According to DFT (PBE), rutile MgF2 in P4_2/mnm (+2% biaxial strain in the (001) plane, other dimensions held) has an average nearest-neighbour interatomic distance of 2.031 Å, a minimum first-shell coordination distance d_min of Mg of 2.031 Å and a maximum first-shell bond length around magnesium of 2.056 Å. According to DFT (PBE), W6PdZn in P4/mmm (-2.4% uniaxial strain along [110], other dimensions held) has an average nearest-neighbour interatomic distance of 2.763 Å, a minimum first-shell coordination distance d_min of Zn of 2.758 Å and a maximum first-shell bond length around zinc of 2.848 Å. At the DFT (PBEsol) level, a 2D slab of NbSeTe (+1% biaxial strain in its plane) shows an average nearest-neighbour interatomic distance of 2.645 Å, a vertical height h between the lowest and highest atoms of 3.852 Å, a minimum first-shell coordination distance d_min of Nb of 2.570 Å and a maximum first-shell bond length around niobium of 2.810 Å. At the DFT (PBEsol) level, Mg3Zn5O8 in P3m1 (+1.5% shear strain between [11-20] and [0001]) shows an average nearest-neighbour interatomic distance of 1.970 Å, a minimum first-shell coordination distance d_min of O of 1.961 Å and a maximum first-shell bond length around oxygen of 1.989 Å. At the DFT (PBEsol) level, a 2D slab of In3GaS4 (-1% biaxial strain in its plane) shows an average nearest-neighbour interatomic distance of 2.438 Å, a vertical height h between the lowest and highest atoms of 5.189 Å and a maximum first-shell bond length around gallium of 2.627 Å. At the DFT (PBE) level, NiCuAl4 in P4/mmm (on the lattice of AgCuAl4) shows an average nearest-neighbour interatomic distance of 2.558 Å and an average nearest-neighbor distance at the 8-coordinate Ni site of 2.538 Å. According to DFT (PBEsol), Fe2Pt3Ni3 in P4mm (+1.5% biaxial strain in the (001) plane, other dimensions held) has an average nearest-neighbour interatomic distance of 2.541 Å, a minimum first-shell coordination distance d_min of Pt of 2.568 Å and a maximum first-shell bond length around platinum of 2.771 Å. At the PBE+D3(BJ) level, t-Se (+1.6% uniaxial strain along [11-20], other dimensions held) shows an average nearest-neighbour interatomic distance of 2.440 Å, a minimum first-shell coordination distance d_min of Se of 2.440 Å and a maximum first-shell bond length around selenium of 2.444 Å. At the r2SCAN meta-GGA level, a 2D slab of HfZrS4 (+1.5% biaxial strain in its plane) shows an average nearest-neighbour interatomic distance of 2.560 Å, a vertical height h between the lowest and highest atoms of 2.838 Å, a minimum first-shell coordination distance d_min of Hf of 2.550 Å and a maximum first-shell bond length around hafnium of 2.559 Å. At the DFT (PBEsol) level, a 2D slab of WMoSe4 shows an average nearest-neighbour interatomic distance of 2.520 Å, a vertical height h between the lowest and highest atoms of 3.339 Å, a lattice parameter a of 3.272 Å, a lattice parameter b of 5.668 Å and an average nearest-neighbor distance at the 3-coordinate Se site of 2.521 Å. At the DFT (PBEsol) level, MgZn4Se3Te2 in R3m (on the lattice of MgCd4Se3Te2) shows an average nearest-neighbour interatomic distance of 2.620 Å and an average nearest-neighbor distance at the 4-coordinate Zn site of 2.678 Å. At the DFT (PBEsol) level, ScZnAlO4 in R3m (+2% biaxial strain in the (0001) plane, other dimensions held) shows an average nearest-neighbour interatomic distance of 1.944 Å, a minimum first-shell coordination distance d_min of O of 1.876 Å and a maximum first-shell bond length around oxygen of 2.154 Å. According to DFT (PBEsol), Ti3Nb3Al2C4 in P-3m1 (+3% biaxial strain in the (0001) plane, other dimensions held) has an average nearest-neighbour interatomic distance of 2.284 Å, a minimum first-shell coordination distance d_min of Ti of 2.109 Å and a maximum first-shell bond length around titanium of 2.224 Å. At the r2SCAN meta-GGA level, Co2C in Pnnm (+3% shear strain between [001] and [010]) shows an average nearest-neighbour interatomic distance of 1.873 Å, a minimum first-shell coordination distance d_min of C of 1.873 Å and a maximum first-shell bond length around carbon of 1.902 Å. At the DFT (PBE) level, ScGaO3 in R32 (on the lattice of ScAlO3) shows an average nearest-neighbour interatomic distance of 1.969 Å and an average nearest-neighbor distance at the 6-coordinate Ga site of 2.004 Å. At the DFT (PBEsol) level, Sc2BiAlO6 in R3 (on the lattice of Sc2BiFeO6) shows an average nearest-neighbour interatomic distance of 2.040 Å and an average nearest-neighbor distance at the 6-coordinate Al site of 1.977 Å.